Hf2Zr2Se3S2Te3 [Pm] was studied in LDA, where its E_f equals -1.29 eV per atom.

Sc2SnN3 (scandium tin nitride) [Immm] was studied in r2SCAN (remark: without LO-TO splitting), where its highest-frequency Γ mode without LO–TO splitting equals 521 cm-1.

Sr2N2F [C2/c] was studied in r2SCAN, where its calculated density equals 4.139 g/cc, its ⟨d_NN⟩ equals 2.003 Å, its lattice parameter a equals 13.46 Å, its length of lattice vector b equals 4.251 Å, its lattice parameter c equals 6.549 Å and its conventional unit-cell parameter β equals 107.9 degrees.

Within MS-B86bl, RbOsF6 [R-3m] is found to have an E_f of -1.97 eV per atom.

CuSnBi intermetallic [F-43m] (pressure: 1.5 GPa) was studied in HSE12, where its theoretical band gap equals 0.00 eV.

Within vdW-DF2, Sn2GeSe6 [R-3] (remark: without LO-TO splitting) is found to have a highest-frequency Γ mode without LO–TO splitting of 212 cm-1.

CaTiN2 (calcium titanium nitride) [R-3m] was studied in PBEsol, where its single-crystal elastic constant C33 equals 416.1 GPa, its single-crystal elastic constant C44 equals 140.8 GPa, its Poisson's ratio ν_H in the Hill approximation equals 0.201, its aggregate compressional wave velocity V_P equals 9.481 km s⁻¹, its polycrystalline transverse sound velocity equals 5.798 km s⁻¹ and its θ_D^el equals 848.9 K.

LiCa2NS [P4/mmm] was studied in r2SCAN, where its E_f equals -1.43 eV per atom.